Calculated properties

Crystal  Theory  Remark  log10 k<sub>fwd</sub> (s⁻¹ per site, unit coverages) at 200 °C  log10 k<sub>fwd</sub> (s⁻¹ per site, unit coverages) at 300 °C  log10 k<sub>fwd</sub> (s⁻¹ per site, unit coverages) at 400 °C  log10 of the reverse rate coefficient in s⁻¹ per surface site at 300 °C, for unit coverages of the reacting species
the reaction Mo(OH)Cl4* + H* → MoCl4* + H2O* on Mo(110)  harmonic transition-state theory on rev-vdW-DF2  this method missed its lab check on barriers; only an estimate, as no saddle converged  5.5  7.0  8.2  9.8